Simulation summary

Q: What does LAK on r²SCAN geometries give for AlSb (F-43m) with C on 3.12% of the Sb sites (5.4×10²⁰ cm⁻³) (periodic array of neutral dopants, at the undoped r2SCAN+rVV10 lattice, no spin-orbit coupling) (remark: not checked against measurements)?
A: The undoped-host L-valley offset EL − Ec is 0.216 eV and the Ec(Γ) − E_CBM in the undoped host is 0.705 eV.

Q: What does r²SCAN on HSE06 geometries give for a Sc substitutional on Hf adjacent to an O vacancy (Sc_Hf–V_O) in monoclinic HfO2 in P2_1/c (charge 0, spin 1/2, on the O site with 3 Hf at a mean 2.08 Å, about C1 symmetry, nucleus: Sc with 6 O at 2.05 to 2.23 Å, part of the defect, 4.1 Å from the atom with the most spin) (remark: transition-metal guests' couplings missed their lab check)?
A: The isotropic ⁴⁵Sc hyperfine coupling constant A_iso is 59.6 MHz and the axial anisotropic part b of the scandium-45 hyperfine tensor (A∥ = a + 2b) is 9.03 MHz.

Task: estimate the DFT-HSE06 result for a Ti vacancy (V_Ti) in tetragonal SrTiO3 in I4/mcm (net spin 1 μB at charge -1 and 0 μB at charge -2, in a metastable form at charge -2) (remark: one charge is never the lowest (negative U); depends on the cell's size; may include a distortion of the host itself; such values missed their lab check).
Answer: Franck–Condon energy EFC in final charge state -1, from the ground-state geometry of initial charge state -2 1.43 eV, HR factor, q = -1, starting at the q = -2 geometry 37, accepting-mode phonon energy ħΩ for charge state -1, along the -1/-2 configuration coordinate 33 meV, Franck–Condon energy EFC in final charge state -2, from the ground-state geometry of initial charge state -1 1.51 eV, HR factor, q = -2, starting at the q = -1 geometry 38 and accepting-mode phonon energy ħΩ for charge state -2, along the -1/-2 configuration coordinate 35 meV

Task: estimate the rev-vdW-DF2 result for an ordered monolayer of the amine C10H6F17N (R-NH2 → RNH2*, R = 1H,1H,2H,2H-perfluorodecyl) on bare GeO2(110) in the rutile structure (remark: this kind of calculation missed its lab check; sensitive to the slab's thickness).
Answer: packing density with the lowest energy per molecule among 2.24, 2.8 and 3.74 2.24 molecules/nm²

Task: estimate the r²SCAN on HSE06 geometries result for a Mn substitutional on Al (Mn_Al) in Al1 N1 (charge +1, spin 3/2, about Cs symmetry, nucleus: Al with 4 N at 1.87 to 1.94 Å, 3.05 Å from the atom with the most spin, mean of 2 alike).
Answer: ²⁷Al CQ 5.77 MHz and net unpaired spin inside the atomic Voronoi polyhedron 0.005 electrons

Task: estimate the HSE06 ΔSCF on r²SCAN+rVV10 geometries result for an O atom (in CHO2; bonded to C, and to La of the surface; accepting an H bond from O) of reacted HCOOH (split into CHO2 (on La) and H (on O)) on bare (0001)-oriented slab of hexagonal La2O3 (coverage 0.83 per nm²) (remark: its lab check passed, but had no case like this; other products may be lower; a little less sure, as it converged slowly).
Answer: binding energy Eb of the oxygen 1s level with respect to the vacuum level of the surface without adsorbates (calibrated to one measured line) 536.39 eV

Task: estimate the rev-vdW-DF2 on r²SCAN+rVV10 geometries result for the reaction C=C + NH3 → C(NH2)-CH of one molecule with one C=C bond in hydrogenated amorphous carbon with 36 atomic percent hydrogen (simulated as C96H54) (at one 1.35 Å bond picked as typical, with the attacked C bonded to 3 C, and the double bond's other C to 1 H and 2 C at angles of 120° and 124° to the bond) (remark: the same calculation in r2SCAN+rVV10 missed its lab check on reaction energies; the glass is a bond-switching model).
Answer: product-state energy with the free molecule plus empty glass as the zero of energy (negative = more stable) 0.81 eV

Q: What does r²SCAN-D4//ωB97X-D3(BJ) give for the reactant complex of the gas-phase protolysis MnCp2 + CH3CH2OH → Mn(CH3CH2O)Cp + CpH (sextet) (remark: not checked against measurements; a ground state's spin is unsure)?
A: The ΔH_298 with respect to the isolated reactants is -36.1 kJ/mol.

Task: estimate the transition-state theory on r²SCAN+rVV10 result for a single Bi adatom on Ag(100) (remark: this method missed its lab check on barriers).
Answer: single-path hopping rate in the most favorable direction at 25 °C 10 s⁻¹, single-path hopping rate in the most favorable direction at 100 °C 1800 s⁻¹, single-path hopping rate in the most favorable direction at 250 °C 680000 s⁻¹ and single-path hopping rate in the most favorable direction at 400 °C 1.8e+07 s⁻¹

Q: What does HSE06 on r²SCAN geometries give for a Ga atom (neighbours O at 1.88, 1.88 and 1.94 Å; H at 1.61 and 2.03 Å; nearest metal Ga at 3.00 Å; 1.61 Å from the defect) at an O vacancy holding two H (charge +1; as two H on metals; the missing O was bonded to 2 Ga and 1 Zn; nearest metals Ga at 1.8 Å, Ga at 2.2 Å, Zn at 2.3 Å, Ga at 2.9 Å and Ga at 3.2 Å) in amorphous Ga-Zn mixed oxide with a molar Ga-to-Zn ratio of 5:1 (remark: a learned potential made the glass; the structure isn't a minimum in HSE06; this form is never the stable one in HSE06)?
A: The integrated s spin density within the atom's PAW sphere is -0.010 electrons, the p spin population ρp inside the atom's PAW sphere is 0.001 electrons and the net spin of d character in the atom's projector augmented-wave sphere is 0.022 electrons.

Q: What does PBEsol + non-self-consistent spin-orbit coupling on rescaled r²SCAN geometries give for a freestanding 1.14-nm-thick (001)-oriented thin film of tetragonal P1 Ta1 in I4_1md (8 atomic layers, unlike faces with the top one Ta-terminated, with 9 Cl atoms/nm² adsorbed in an ordered layer on the top face)?
A: The density of states at the Fermi energy per conductor atom is 0.379 states/(eV atom).

Task: estimate the r²SCAN on HSE06 geometries result for Ti on Ga's site next to interstitial H in beta-Ga2O3 in C2/m (charge +1, spin 1/2, on the Ga site with 6 O at a mean 2.00 Å, about C1 symmetry, nucleus: Ti with 6 O at 1.95 to 2.21 Å, part of the defect and with the most spin) (remark: transition-metal guests' couplings missed their lab check; much of the isotropic part may be the PAW potential's error; the orbital term is left out, and may be large; in a test radical the isotropic part was over 25% off the all-electron value).
Answer: isotropic part of the ⁴⁷Ti hyperfine tensor 26.8 MHz

Task: estimate the ωB97M-V//ωB97X-D3(BJ) result for the reaction of WCl5 with CH3CH2OH to form W(CH3CH2O)Cl4 and HCl in the gas phase.
Answer: transmission coefficient κ (Eckart tunneling, highest TS, 100 °C) 1, transmission coefficient κ (Eckart tunneling, highest TS, 200 °C) 1, transmission coefficient κ (Eckart tunneling, highest TS, 300 °C) 1 and transmission coefficient κ (Eckart tunneling, highest TS, 400 °C) 1

Task: estimate the DFT-r2SCAN result for an O vacancy with one H 2.7 Å away (charge 0; as H on metal; the missing O was bonded to 1 In and 3 Zn; the metals nearest to the vacant site are Zn at 1.8 Å, Zn at 1.9 Å, Zn at 1.9 Å, In at 2.6 Å and In at 2.9 Å) in amorphous In-Zn mixed oxide with a molar In-to-Zn ratio of 1:2 (remark: not checked against measurements; a learned potential made the glass; it may ionize in a larger cell; this form is never the stable one in HSE06).
Answer: In, Ga and H hyperfine-induced ESR width (SD of the full spectrum about its centre) 19.4 mT, second-moment width √M2 of the full In, Ga and H ESR hyperfine envelope omitting the nucleus with the largest share of M2 15.5 mT and participation ratio P of the spin distribution (~160-atom cell, whole cell = 1) 0.077

Q: What does r²SCAN+rVV10 on rescaled PBEsol geometries give for the Mn solute atom at the (0001) surface of hexagonal Ru in P6_3/mmc (unreconstructed, with the A step (close-packed, with a square microfacet), on the vicinal (01-19) surface with terraces 10.5 Å wide on average, between A and B steps in turn, one Mn per 8.1 Å of step, with Mn as an adatom on the terrace, in an hcp hollow) (remark: this functional magnetizes the slab)?
A: The local magnetic moment on Mn is 4.1 μ_B.

Q: What does HSE06 on r²SCAN geometries give for substitutional Ta on the Si site at a perfect screw dislocation in cubic C1 Si1 in F-43m (Burgers vector 1/2⟨110⟩, line along ⟨110⟩, core structure: glide set, reconstructed with a double period, one defect per 12.3 Å of line) (remark: the same calculation in r2SCAN missed its lab check in Si)?
A: The dislocation binding energy of the defect with charge +1, positive if attractive is 1.23 eV.

Q: What does CCSD(T)//ωB97X-D3(BJ) give for the gas-phase ion-pair formation e⁻ + Se(NHMe)(NEtMe) → Se(NEtMe)⁻ + NHMe⁺ (rearranged) + e⁻ (remark: not checked against measurements)?
A: The thermodynamic threshold energy at 0 K is 6.49 eV.

Task: estimate the DFT-PBEsol result for a 6-atom gold cluster supported on β-Si3N4(10-10) bearing 4.5 NH2 and 4.5 NH per square nanometre (unreacted with the surface) (remark: the same calculation in r2SCAN+rVV10 missed its lab check).
Answer: flat-lying to heaped or upright conversion energy 0.14 eV

Q: What does PBE0-D3(BJ) on r²SCAN+rVV10 geometries give for the reaction Ge-Se + CH3OH → Ge-OCH3 + H-Se of one molecule with one Ge-Se bond in GeSe glass (at one 2.58 Å bond picked as typical, with the attacked Ge bonded to 2 Se and 1 Ge, and the leaving Se to 3 Ge at angles of 92° and 93° to the bond) (remark: not checked against measurements; a learned potential made the glass; includes a lasting rearrangement of the glass)?
A: The energy of the molecular precursor state relative to the gas-phase molecule plus the empty glass is 0.00 eV.

Task: estimate the r²SCAN+rVV10 result for a neutral P atom on C's site in clean diamond(001)-2×1 (1.01 nm² cell) (remark: this method missed its lab check; a carrier lies partly on the slab's underside; its electronic state is in doubt; the reference's carrier lies at the surface, so it depends on that one's depth).
Answer: energy of the atom in the third layer between the dimer rows relative to the ninth layer -2.56 eV, fourth-layer segregation energy between the dimer rows, referenced to the ninth layer, negative if favourable -1.75 eV, segregation energy from the ninth to the fourth atomic layer (under a dimer row), negative if favourable -0.06 eV and layer-9-to-layer-6 segregation energy, negative values favour segregation -0.42 eV

Q: What does DFT-r2SCAN give for Pt in an interstitial position (Pt_i) in rhombohedral LiNbO3 in R3c?
A: The QTAIM charge of the Pt atom with the defect in the -2 charge state is -0.19 e.

Q: What does binary-encounter-Bethe (BEB) theory on G0W0 levels//ωB97X-D3(BJ) give for gaseous MoBr(CO)2 (name: bromodicarbonylmolybdenum) (remark: not checked against measurements; a ground state's spin is unsure)?
A: The kiz (Maxwellian, Te = 2 eV) is 7.2e-16 m³/s, the kiz (Maxwellian, Te = 3 eV) is 4.9e-15 m³/s, the kiz (Maxwellian, Te = 5 eV) is 2.7e-14 m³/s and the kiz (Maxwellian, Te = 10 eV) is 1.2e-13 m³/s.

Task: estimate the RPBE result for O diffusion along the coincidence interface of Mo(110) with Si-terminated 3C-SiC(111) (matched at 6:5 surface cells, rotated by 19.5°, SiC strained by 2.3% and 0.2%) (remark: the same calculation in r2SCAN missed its lab check; an idealized interface; the path in the bulk is nearly flat, and its top is unsure).
Answer: activation energy in the easiest direction minus the bulk value 1.40 eV and Ea,gb(min) − Ea,bulk + ΔE_seg -0.72 eV

Task: estimate the DD-r²SCAN result for a Cr substitutional on Al (Cr_Al) in Al1 As1 (in its lowest form at each charge) (remark: not checked against measurements).
Answer: (0/1-) defect level above the top of the valence band 1.19 eV, dε(0/-1)/dP, referenced to the VBM 21 meV/GPa and d(EC − ET)/dp, 0/-1 level -39 meV/GPa

Task: estimate the optB88-vdW//rev-vdW-DF2 result for the bond-breaking step MoBr4* → MoBr3* + bromine adatom on molybdenum (110) with a preadsorbed NH density of 10.7 nm⁻² (1.12 nm² cell) (remark: the same calculation in rev-vdW-DF2 missed its lab check on clean surfaces' barriers; an adsorbed state may be short-lived).
Answer: activation energy (Ea) relative to the adsorbed reactant state 0.00 eV

Task: estimate the optB88-vdW//rev-vdW-DF2 result for surface-bound Si(CH3)2(OC(CH3)(CHC(CH3)(O))) on Pt(111) (remark: the same calculation in rev-vdW-DF2 missed its lab check).
Answer: formation energy (gas-phase reference states: CH4, H2O, SiH4, H2) 2.40 eV

Task: estimate the r²SCAN ΔSCF result for a Sr substitutional on Hf adjacent to an Y substitutional on Hf (Sr_Hf–Y_Hf) in ordered Hf0.5Zr0.5O2 in Pc (polar orthorhombic phase, Hf and Zr in alternate (001) planes, charge -1, atom: O with 1 O at 1.49 Å, 1 Zr at 2.14 Å, 1 Y at 2.24 Å and 1 Sr at 2.48 Å, 2.2 Å from the defect) (remark: such values missed their lab check; less sure, as charge may have moved towards the hole).
Answer: oxygen 1s core-electron binding energy minus its value at the same site in the defect-free lattice 2.77 eV, O 1s core-level shift with respect to the site-averaged pristine bulk value 2.54 eV and final-state contribution to the O 1s core-level shift relative to the same site in the perfect crystal 0.00 eV

Task: estimate the PBE0-D3(BJ) on r²SCAN+rVV10 geometries result for the reaction Zn-O + HCl → Zn-Cl + H-O of one molecule with one Zn-O bond in ZnSnO3 glass (lowest found in a search over such bonds) (remark: the same calculation in r2SCAN+rVV10 missed its lab check on reaction energies; a learned potential made the glass; the search is unsure in glasses with a metal; includes a lasting rearrangement of the glass).
Answer: product-state energy with the free molecule plus empty glass as the zero of energy (negative = more stable) -0.80 eV

Task: estimate the DFT-r2SCAN result for an O atom (bonded to 1 In and 3 Ga; 3.75 Å from the defect) at interstitial H (charge -1; as a hydroxyl; nearest metals Ga at 2.4 Å, Ga at 2.7 Å, In at 2.8 Å, In at 3.0 Å and Ga at 3.1 Å) in amorphous In-Ga-Zn-O (In:Ga:Zn = 1:4:1) (remark: such values missed their lab check; a learned potential made the glass; metals trap two of the electrons, and in HSE06 such forms are almost never as stable as charge +1).
Answer: ¹⁷O quadrupolar coupling constant C_Q 3.44 MHz and ηQ 0.77

Task: estimate the ωB97M-V//r²SCAN+rVV10 result for the reaction O-Co(C5H5)* + HCOOH → O-Co(O2CH)* + CpH (co-reactant's ligand exchange; following O-H* + CoCp2 → O-Co(C5H5)* + CpH; the grafted Co is bonded to one O and one OH of the surface) on OH-terminated α-cristobalite SiO2(101), 4.9 single SiOH/nm² (1.63 nm² cell) (remark: r2SCAN+rVV10 missed its lab check on barriers; a lower path may exist; a spin crossing wasn't calculated; its electronic state is in doubt; the reference surface isn't in its lowest form).
Answer: activation barrier from the adsorbed state 0.71 eV, ETS relative to separated reactants -0.17 eV and energetic span of the reaction path, desorption included (largest rise from any state to a later one) 0.71 eV

Task: estimate the CCSD(T)//ωB97X-D3(BJ) result for the gas-phase ion-pair formation e⁻ + Pt(CO)2(CNMe) → Pt(CO)(CNMe)⁻ + CO⁺ + e⁻ (CNMe: methyl isocyanide) (remark: not checked against measurements).
Answer: thermodynamic threshold energy at 0 K 14.11 eV

Q: What does LC-ωPBE-D3(BJ)/SMD//B3LYP-D4 give for the oxidation of the Si-Ge bond in the SiGe cluster model SiF3-Ge(SiH3)3 by aqueous peracetic acid (3 further explicit waters, etchant at 1 mol/L, multistep oxidation) (remark: this method missed its lab check; the change with temperature is unreliable; ωB97M-V's barriers for Ge and SiGe are far above those from measured etch rates)?
A: The log₁₀(k_TST/s⁻¹) per bond (80 °C, [etchant] = 1 M) is 3.4.